First-principles data

Fr2NbSeBr5 (space group I4mm), (1 0 0) face, 7.6 Å thick film
functional: HSE12
calculated smallest direct gap: 2.976 eV